CO adsorbed on dried amorphous SiO2, with strained, exposed Si and 1.4 free OH per nm², coverage 0.69 per nm², intact by r2SCAN+rVV10 (remark: one small patch, and a learned potential made the glass; the surface is metastable, as it has a lower form; at best metastable, as a reacted form is lower in r2SCAN+rVV10) => minimum nonbonded C(ads)···H(surf) distance 2.20 Å, largest C-O bond length change, adsorbed minus free molecule -0.001 Å
Zr(NEtMe)4 adsorbed on TiN(111), with a full layer of O in the places of the next N, and H on one O in three, coverage 0.62 per nm², intact by r2SCAN+rVV10 (remark: an idealized termination; at best metastable, as a reacted form is lower in r2SCAN+rVV10) => minimum nonbonded C(ads)···H(surf) distance 2.19 Å, largest Zr-N bond length change, adsorbed minus free molecule 0.020 Å